Calculations on BiSb3Te3 (R-3m) with r2SCAN+rVV10 yield a shortest Sb–Sb bond length of 2.92 Å, a dNN(Sb–Te) of 3.01 Å and a dNN(Bi–Te) of 3.05 Å.
Calculations on Ba2Gd2O5 (P4mm) with r²SCAN yield a dNN(Gd–O) of 2.15 Å and a dNN(Ba–O) of 2.66 Å.